Calculated properties

β-trisilicon tetranitride, pair made of C at the Si position and Ge at the Si position, spin-polarized, total moment 0 μB at charge state -2 and 1 μB at charge state -3, not the lowest-energy structure but a metastable one at charge state -2 by HSE06 (remark: one charge is never the lowest (negative U); one vibration describes it poorly; such values missed their lab check) => Huang–Rhys factor S for relaxation in charge state -2 from the geometry of charge state -3 25, effective vibrational quantum ħΩ at charge -2 along the generalized coordinate Q between charge states -2 and -3 59 meV, effective vibrational quantum ħΩ at charge -3 along the generalized coordinate Q between charge states -2 and -3 53 meV, emission bandwidth at 0 K for hole capture by a center of charge -3 0.41 eV
α-quartz silicon(IV) oxide (P3221, #154), pair made of Ge at the Si position and an O monovacancy, net spin moment: 0 μB for charge +2, 1 μB for charge +1 by DD-r²SCAN (remark: one charge is never the lowest (negative U); an unsure charge correction; one vibration describes it poorly; such values missed their lab check) => Huang–Rhys factor S for relaxation in charge state +2 from the geometry of charge state +1 100, effective vibrational quantum ħΩ at charge +2 along the generalized coordinate Q between charge states +2 and +1 20 meV, Huang–Rhys factor S for relaxation in charge state +1 from the geometry of charge state +2 100, effective vibrational quantum ħΩ at charge +1 along the generalized coordinate Q between charge states +2 and +1 31 meV, emission bandwidth at 0 K for hole capture by a center of charge +1 0.64 eV
monoclinic zirconium(IV) oxide (P21/c, #14), Se at the O position, 4-fold Zr-coordinated O site, mean distance 2.21 Å, total magnetic moment 0 μB for q = +6 and 1 μB for q = +5, metastable configuration for q = +6 by DD-r²SCAN (remark: it has rearranged away from the named sites; one charge is never the lowest (negative U); an unsure charge correction; one vibration describes it poorly; such values missed their lab check) => Huang–Rhys factor S for relaxation in charge state +6 from the geometry of charge state +5 73, effective vibrational quantum ħΩ at charge +6 along the generalized coordinate Q between charge states +6 and +5 25 meV, Huang–Rhys factor S for relaxation in charge state +5 from the geometry of charge state +6 150, effective vibrational quantum ħΩ at charge +5 along the generalized coordinate Q between charge states +6 and +5 20 meV
β-gallium sesquioxide (C2/m, #12), pair made of S at the O position and a Ga monovacancy, 4 O around the Ga site (mean 1.84 Å) and 3 Ga around the O site (mean 1.87 Å), M = 0 μ_B for charge +3, 1 μ_B for charge +2 by HSE06 (remark: it has rearranged away from the named sites; the same atoms are lower as another defect; one charge is never the lowest (negative U); one vibration describes it poorly; from an extrapolated curve; such values missed their lab check) => Huang–Rhys factor S for relaxation in charge state +2 from the geometry of charge state +3 69
monoclinic hafnium(IV) oxide, pair made of In at the Hf position and Lu at the Hf position, net spin moment: 0 μB for charge 0, 1 μB for charge -1 by HSE06 (remark: one charge is never the lowest (negative U); one vibration describes it poorly; from an extrapolated curve; such values missed their lab check) => Huang–Rhys factor S for relaxation in charge state 0 from the geometry of charge state -1 36
tetragonal strontium titanium trioxide, Mg at the Ti position, spin-polarized, total moment 0 μB at charge state 0 and 1 μB at charge state -1, not the lowest-energy structure but a metastable one at charge state -1 by HISS (remark: one charge is never the lowest (negative U); one vibration describes it poorly; depends on the cell's size; may include a distortion of the host itself; from an extrapolated curve; such values missed their lab check) => Huang–Rhys factor S for relaxation in charge state 0 from the geometry of charge state -1 56, Huang–Rhys factor S for relaxation in charge state -1 from the geometry of charge state 0 140
4H-carborundum, pair made of S at the C position and a C self-interstitial, at the h site of C, total magnetic moment 1 μ_B for q = +1 and 0 μ_B for q = 0, metastable configuration for q = +1 by HISS (remark: it has rearranged away from the named sites; one vibration describes it poorly; such values missed their lab check) => Huang–Rhys factor S for relaxation in charge state +1 from the geometry of charge state 0 22, effective vibrational quantum ħΩ at charge +1 along the generalized coordinate Q between charge states +1 and 0 36 meV, Huang–Rhys factor S for relaxation in charge state 0 from the geometry of charge state +1 16, effective vibrational quantum ħΩ at charge 0 along the generalized coordinate Q between charge states +1 and 0 58 meV, emission bandwidth at 0 K for hole capture by a center of charge 0 0.29 eV
InGaZnO4 (indium gallium zinc oxide) (P2/m, #10), pair made of Si at the Ga position and the F interstitial, ordered cations, spin moment of 1 μB in the +1 charge state and 0 μB in the 0 charge state, with the 0 state in a metastable geometry by DD-r²SCAN (remark: the same atoms are lower as another defect; one vibration describes it poorly; such values missed their lab check) => Huang–Rhys factor S for relaxation in charge state +1 from the geometry of charge state 0 59, effective vibrational quantum ħΩ at charge +1 along the generalized coordinate Q between charge states +1 and 0 20 meV, Huang–Rhys factor S for relaxation in charge state 0 from the geometry of charge state +1 56, effective vibrational quantum ħΩ at charge 0 along the generalized coordinate Q between charge states +1 and 0 33 meV, emission linewidth at 0 K for electron capture by the +1 charge state 0.41 eV